First-principles data

| Crystal | Symmetry | System | Theory | Remark | Result |
|---|---|---|---|---|---|
| MoP4 | C2/c | crystal structure from r2SCAN, cell edges a, c, b in order of increasing length | HSE06 + Boltzmann transport with a constant relaxation time | the same calculation in r2SCAN missed its lab check on Hall coefficients for a constant mean free path; its Fermi surface is small, so slight doping could change this greatly; this method found a gap on its coarse mesh, which may be false; a component's sign depends on the scattering that is assumed | low-field ordinary Hall constant at 295 K, averaged over field directions (positive if hole-like) -1400 ×10⁻¹⁰ m³/C |
| elementary step HCl* → Cl* + H* on C/Mo(110) (C precoverage 5.3 nm⁻²) | - | lateral cell area: 1.12 nm² | r²SCAN+rVV10//rev-vdW-DF2 | the same calculation in rev-vdW-DF2 missed its lab check on clean surfaces' barriers; the surface itself rearranges; the layer rearranges into a lower form than its reference; the layer has a lower arrangement that the search missed; the saddle is mainly another motion than the bond's breaking | reverse activation barrier from the separately adsorbed products 2.74 eV |
| L10 PdCd | - | r2SCAN-relaxed structure | HSE06 + Boltzmann transport with a constant mean free path | not checked against measurements | transverse orbital magnetoresistance Δρ/ρ at Bλ = 100 T nm (averaged over three axes) 0.80 %; transverse orbital magnetoresistance Δρ/ρ at Bλ = 1000 T nm (averaged over three axes) 21 %; longitudinal orbital MR (three-axis average, field × mean free path = 100 T nm) 0.13 %; longitudinal orbital MR (three-axis average, field × mean free path = 1000 T nm) 3.0 % |
| Cl-terminated m-HfO2(-111) (9.2 Cl nm⁻²) | - | reaction Hf(NMe2)* + 3 Cl* → Hf vacancy + HfCl3(NMe2)(g) at a top Hf atom (originally bonded to 4 O and 3 Cl), A = 1.31 nm² per surface cell | HSE06-D3(BJ)//r²SCAN+rVV10 | not checked against measurements; includes the strain of a crowded layer; may include a rearrangement of the surface | etch product desorption energy 2.03 eV |
| gas-phase dissociative electron attachment e⁻ + GeH3(NHMe) → GeH2(NHMe) + H⁻ | - | - | PBE0-D3(BJ)//ωB97X-D3(BJ) | not checked against measurements | reaction threshold energy from thermochemistry at 0 K 2.66 eV |
| (2×1) phase of H-covered Si(001) | - | reaction H* + H* → H2(g) (recombinative desorption) at facing atoms of two dimer rows (Si-H and Ge-H), lateral cell area of 2.36 nm² | transition-state theory on HSE06-D3(BJ)//r²SCAN+rVV10 with a ωB97M-V cluster correction | r2SCAN+rVV10 missed its lab check on barriers; the path was followed in a higher electronic state | log10 k (k in s⁻¹) at 400 °C -8.3; log10 k (k in s⁻¹) at 600 °C -3.4; log10 k (k in s⁻¹) at 800 °C -0.3; log10 k (k in s⁻¹) at 1000 °C 1.9 |
| aqueous reaction with reactants HBr and In(OH)2(PH2)(H2O) and products PH3 and InBr(OH)2(H2O) | - | undissociated solutes at 1 mol L⁻¹ in pure water, no explicit solvent molecules | ωB97M-V/C-PCM//B3LYP-D4 | checked against only a few measurements | ΔrG(25 °C) -78.9 kJ/mol |
| 4H-SiC | - | N(C) center, 4H polytype, charge +1, C3v symmetry, atom: the defect's N, with 4 Si as neighbours | HSE06 at r²SCAN's lattice | - | ωE (stiffest axis, all other atoms clamped) 610 cm-1 |
| outward diffusion of O at the Al/Co-terminated CoAl(110) surface | - | the most weakly bound atom of an adsorbed layer of 10.3 O atoms/nm² (7 per cell), with the others left on the surface, from its most stable site up to 2.15 Å deep to that on the surface | rev-vdW-DF2 + harmonic transition-state theory | not checked against measurements; metastable, as a structure with another adatom moved lies lower; magnetic, but relaxed without spin | lg(k/s⁻¹) at 200 °C 12.0; lg(k/s⁻¹) at 300 °C 12.2; lg(k/s⁻¹) at 400 °C 12.3 |
| amorphous Si3N4 film surface with NH2 and NH site densities of 4.3 and 4.3 nm⁻², respectively | - | reaction [C2F3O2]* + HfCp(NMe2)3 → NMe2* + [C2F3O2]Hf(C5H5)(NMe2)2 (HfCp(NMe2)3 = (cyclopentadienyl)tris(dimethylamido)hafnium) at a full inhibitor layer of CF3COOH (bound by CF3COOH + NH2* → C2O2F3* + NH3; 3.4 per nm²), less one molecule per cell,, slab cell with a surface area of 1.16 nm² | r²SCAN+rVV10 | not checked against measurements; a higher saddle may lie on the way; an unconfirmed saddle; its edge-sharing tetrahedra may be unusually reactive; one patch of a glass that a learned potential made; the slab has a lower form | transition-state level, with the zero of energy at the separated reactants 2.20 eV; Ea from the adsorbed state 3.23 eV |
| β-Ga2O3 | C2/m | V(O)–N(O) center, charge +2, spin 1/2, on the O site with 4 Ga at a mean 2.01 Å and the O site with 3 Ga at a mean 1.87 Å, about C1 symmetry, nucleus: Ga with 3 O at 1.83 to 1.87 Å and 1 N at 1.90 Å, 1.9 Å from the atom with the most spin | DD-PBE0 on HSE06 geometries | - | nuclear quadrupole coupling constant (NQCC) of gallium-69 13.0 MHz; Voronoi atomic spin population ρ -0.001 electrons |
| wurtzite AlN with Ca on 16.7% of the cation sites and Si on 16.7% of the cation sites | - | (0001) film at +3% biaxial strain, one quasi-random Al32Ca8Si8N48 cell, single domain | LDA | not checked against measurements | elastic tensor component C11 265 GPa; elastic tensor component C12 99 GPa; elastic tensor component C13 103 GPa; elastic tensor component C33 235 GPa; elastic tensor component C44 100 GPa |
| gas-phase reaction Sn(NH2)3(NMe2) → Sn(NH2)2(NMe2) + NH2 | - | - | PBE0-D3(BJ) | - | d(Sn-N) to the leaving ligand in the reactant 2.026 Å; total Wiberg-Mayer bond index to the leaving ligand 0.82; relaxed force constant of the breaking bond 261 N/m; total Bader charge of the departing ligand in the reactant complex -0.54 e; electronic dissociation energy to unrelaxed fragments 323 kJ/mol |
| dissociation step Zn(C2H5)(a) → Zn(a) + C2H5(a) on tungsten (110) | - | - | rev-vdW-DF2 | this method puts whole depositions too far uphill | ΔrE for separately adsorbed species -0.72 eV |
| an isolated pair of neutral Tc and Pb atoms | - | lowest electronic state found, head-on collision, by centre-of-mass energy | scalar-relativistic Hartree-Fock | not checked against measurements | minimum internuclear distance at a collision energy of 300 eV 1.000 Å; minimum internuclear distance at a collision energy of 1000 eV 0.749 Å; minimum internuclear distance at a collision energy of 3000 eV 0.548 Å |
| non-crystalline Ga-Zn oxide of metal composition Ga:Zn = 2:1 | - | Ga atom (bonded to 4 O; 3.94 Å from the defect) at an O vacancy holding one H (charge +1; as H on metal; the missing O was bonded to 3 Ga; nearest metals Ga at 1.8 Å, Ga at 2.0 Å, Ga at 2.3 Å, Ga at 3.3 Å and Zn at 3.4 Å) | r2SCAN | such values missed their lab check; a learned potential made the glass | ⁷¹Ga QCC (C_Q) 11.6 MHz; quadrupolar asymmetry parameter ηQ 0.36 |